Simulation summary

| compound | symmetry | case | theory | remark | result |
|---|---|---|---|---|---|
| Pd2NiAu | P4/mmm | Ag substituting for Au, 25% Ag | r2SCAN meta-GGA | - | length of lattice vector a 2.824 Å; c-axis lattice parameter 7.309 Å; doped-site bond distance d_avg, averaged over the 12 nearest neighbours 2.850 Å; change in average atomic volume -0.114 % |
| (100) Mo₂RuNi surface | I4/mmm | film thickness 5.7 Å | DFT-LDA | - | near-Fermi-level density of states (DOS, window half-width ≈ 0.2 eV) 1.156 states/eV per atom |
| Ga₂B₃P₅ | Imm2 | Sn(P) (next to 1 B), 1 out of 15 | DFT-LDA | doubtful: it includes the strain energy of another functional's geometry | substitution energy 2.34 eV |
| Nb₅Se₂ | I4/mmm | sheet, thickness of 2 layers | rVV10 | - | cleaving energy 0.56 J m-2 |